Experimentally, In2S3 (β, I41/amd) has an electron mobility of 17.6 cm²/(V s) (298 K, n-type, highest reported value). AMSET without the carriers' screening of phonons (r²SCAN's bands fitted to HSE06's, with spin-orbit coupling) predicts that In2S3 in R3m (temperature: 300, bands: hse06, carriers: electrons, doping: 19) has an AMSET electron drift mobility at room temperature of 165 cm²/Vs, an AMSET-calculated n-type mobility at room temperature along the axis with the second-highest mobility of 176 cm²/Vs, a ratio of POP to total scattering rate for electrons in the pristine crystal at room temperature of 86 %, an intrinsic electron–polar-phonon scattering rate at room temperature of 43.4 per ps, an electron drift mobility μ computed using AMSET at a carrier density of 10¹⁹ cm⁻³ and 300 K of 97 cm²/Vs and an electrical conductivity at an electron concentration of 10¹⁹ cm⁻³ and 300 K (AMSET) of 156 S/cm.